DFT results

Within vdW-DF3-opt1, NbAlSrBaO$_{6}$ (F$\bar{4}$3m, No. 216) is found to have an arithmetic mean of the Voigt and Reuss shear moduli of 110.5 GPa, a Young's modulus E in the Hill approximation of 274.4 GPa, a highest phonon frequency at q = 0 for the cell used in the calculation of 794.7 cm^-1, a Poisson's ratio (Voigt–Reuss–Hill average) of 0.241, a longitudinal acoustic velocity (polycrystalline average) of 7.350 km s⁻¹ and a polycrystalline transverse sound velocity of 4.294 km s⁻¹.
Within PET-OMAD-S (machine-learned potential), ZnCu$_{2}$Br$_{4}$ (P$\bar{4}$2m, No. 111) is found to have an arithmetic mean of the Voigt and Reuss shear moduli of 11.78 GPa, a Young's modulus E in the Hill approximation of 30.95 GPa, an elastic modulus C$_{11}$ of 36.71 GPa, an elastic modulus C$_{12}$ of 21.39 GPa, an elastic modulus C$_{13}$ of 24.05 GPa and an elastic modulus C$_{33}$ of 36.77 GPa.
ordered Sr$_{0.5}$Ca$_{0.5}$B$_{2}$C$_{2}$ (I422, No. 97) was studied in PET-MAD-S 1.6 (machine-learned potential), where its arithmetic mean of the Voigt and Reuss shear moduli equals 95.00 GPa, its Young's modulus E in the Hill approximation equals 231.1 GPa, its highest phonon frequency at q = 0 for the cell used in the calculation equals 1288 cm^-1, its mixing energy relative to CaB$_{2}$C$_{2}$ and SrB$_{2}$C$_{2}$ in the I4/mcm structure equals 11.63 meV atom⁻¹, its Poisson's ratio (Voigt–Reuss–Hill average) equals 0.216 and its longitudinal acoustic velocity (polycrystalline average) equals 9.016 km s⁻¹.
ZrKRbF$_{6}$ (P312, No. 149) was studied in DFT (PBEsol), where its arithmetic mean of the Voigt and Reuss shear moduli equals 7.78 GPa, its Young's modulus E in the Hill approximation equals 20.23 GPa, its elastic modulus C$_{11}$ equals 39.24 GPa, its elastic modulus C$_{12}$ equals 22.79 GPa and its elastic modulus C$_{13}$ equals 10.50 GPa.
CuHg (P$\bar{6}$m2, No. 187) was studied in PET-OMAD-S (machine-learned potential), where its arithmetic mean of the Voigt and Reuss shear moduli equals 18.08 GPa, its Young's modulus E in the Hill approximation equals 51.20 GPa, its elastic modulus C$_{11}$ equals 105.6 GPa, its elastic modulus C$_{12}$ equals 89.94 GPa, its elastic modulus C$_{13}$ equals 101.8 GPa and its elastic modulus C$_{33}$ equals 157.3 GPa.
KCsS (R$\bar{3}$m, No. 166) was studied in PET-OMAD-S (machine-learned potential), where its arithmetic mean of the Voigt and Reuss shear moduli equals 7.34 GPa, its Young's modulus E in the Hill approximation equals 19.26 GPa, its elastic modulus C$_{11}$ equals 25.58 GPa, its elastic modulus C$_{12}$ equals 12.27 GPa, its elastic modulus C$_{13}$ equals 13.45 GPa and its elastic modulus C$_{33}$ equals 24.68 GPa.
ZrAg$_{2}$K$_{2}$Se$_{4}$ (C2/m, No. 12) was studied in MACE-MPA-0+D3(BJ) (machine-learned potential), where its arithmetic mean of the Voigt and Reuss shear moduli equals 19.73 GPa, its Young's modulus E in the Hill approximation equals 50.26 GPa, its Poisson's ratio (Voigt–Reuss–Hill average) equals 0.274, its longitudinal acoustic velocity (polycrystalline average) equals 3.471 km s⁻¹, its polycrystalline transverse sound velocity equals 1.937 km s⁻¹ and its θ$_{D}$ from elastic constants equals 220.8 K.
TaVIr2O8 (Immm) was studied in SevenNet-0 (machine-learned potential), where its arithmetic mean of the Voigt and Reuss shear moduli equals 66.58 GPa, its Young's modulus E in the Hill approximation equals 181.1 GPa, its Poisson's ratio (Voigt–Reuss–Hill average) equals 0.360, its longitudinal acoustic velocity (polycrystalline average) equals 5.774 km s⁻¹, its polycrystalline transverse sound velocity equals 2.702 km s⁻¹ and its θ$_{D}$ from elastic constants equals 403.6 K.